Calculated properties

With PBEsol ΔSCF on r2SCAN+rVV10 geometries, we obtain for an O atom (in C2H6GaO3; bonded to C and O) of the adsorbed product of the step O-GaMe2* + O3 → O-GaMe(OOOMe)* (earlier: GaMe3 binds at O-H and loses Me as CH4) on α-cristobalite SiO2(101) with 4.9 single silanols per nm² (coverage 0.61 per nm²) (remark: not checked against measurements; the product may have lower forms) a core-level O 1s binding-energy shift (relative to O bonded to O in gaseous O3) of -2.75 eV.